Computed values

[PBEsol+DMFT] PtNi2Te3Se3 (space group R3): long-time d-shell moment in the paramagnet (maximum over sites) = 0.092 μ_B, largest unscreened (instantaneous) d-shell local moment = 1.044 μ_B, mass enhancement m*/m = 1.131
[TPSS] Y4N3 (space group I4/mmm): density of electronic states g(E) within roughly 0.4 eV on either side of the Fermi level = 0.357 states/eV per atom